First-principles data

Compound; Symmetry; System; Theory; Adsorption energy of CO by HSE06+D4 [eV]
NaScTe2; R-3m; (10-14) facet, slab: large; the study of adsorption in HSE06+D4 (starting from r2SCAN+rVV10's structures); -0.75
PdSiSe; Pca21; (010) facet, slab: large; the study of adsorption in HSE06+D4 (starting from r2SCAN+rVV10's structures); -0.78
Pt2SiP2Se; Pca21; (010) facet, slab: large; the study of adsorption in HSE06+D4 (starting from r2SCAN+rVV10's structures); -1.38
Cu2CdSnSe2S2; C2; (100) facet; the study of adsorption in HSE06+D4 (starting from r2SCAN's structures); -0.48
CdSc2Se4; Fd-3m; (111) facet, slab: large; the study of adsorption in HSE06+D4 (starting from r2SCAN's structures); -0.77
MnGa2O4; Fd-3m; (100) facet, slab: large; the study of adsorption in HSE06+D4 (starting from r2SCAN's structures); -0.62
ScCrO4Cl; C2/m; (001) facet; the study of adsorption in HSE06+D4 (starting from r2SCAN's structures); -0.45
CuInW2O8; C2/c; (010) facet, slab: large; the study of adsorption in HSE06+D4 (starting from r2SCAN's structures); -0.92
V8Ge5C4; P-6m2; (0001) facet; the study of adsorption in HSE06+D4 (starting from r2SCAN's structures); -0.71
NiPdP4; P21/c; (010) facet; the study of adsorption in HSE06+D4 (starting from r2SCAN+rVV10's structures); -0.43
W10Se19; Imm2; (010) surface, slab: large; the study of adsorption in HSE06+D4 (starting from r2SCAN+rVV10's structures); -1.36
PtSnS; Pca21; (010) surface, slab: large; the study of adsorption in HSE06+D4 (starting from r2SCAN+rVV10's structures); -1.16
Y2AlCr2F15; R-3c; (10-110) facet; the study of adsorption in HSE06+D4 (starting from r2SCAN's structures); -1.08
BeTe; F-43m; (110) surface; the study of adsorption in HSE06+D4 (starting from r2SCAN's structures); -0.90
Li2PaCl6; P-31c; (0001) facet, slab: large; the study of adsorption in HSE06+D4 (starting from r2SCAN+rVV10's structures); -0.17
Ac2MgHfTe6; P21/c; (102) facet; the study of adsorption in HSE06+D4 (starting from r2SCAN+rVV10's structures); -0.94
chalcopyrite CuInTe2; -; (110) facet; the study of adsorption in HSE06+D4 (starting from r2SCAN's structures); -0.60
La2Se3; Pnma; (100) facet, slab: large; the study of adsorption in HSE06+D4 (starting from r2SCAN+rVV10's structures); -0.43
NiGeO3; R-3; (0001) facet, slab: large; the study of adsorption in HSE06+D4 (starting from r2SCAN's structures); -0.55
Ag5Al3F14; P4/mnc; (001) facet, slab: large; the study of adsorption in HSE06+D4 (starting from r2SCAN+D4's structures); -0.83
Be2SnSiP4; Pmn21; (010) facet, slab: large; the study of adsorption in HSE06+D4 (starting from r2SCAN+rVV10's structures); -0.73
ZnAlCrS4; Imma; (110) facet, slab: large; the study of adsorption in HSE06+D4 (starting from r2SCAN's structures); -0.85
ZnAlAsS; R3m; (11-20) facet, slab: large; the study of adsorption in HSE06+D4 (starting from r2SCAN's structures); -0.65
LuSb3Se6; P21/c; (001) surface, slab: large; the study of adsorption in HSE06+D4 (starting from r2SCAN+rVV10's structures); -0.59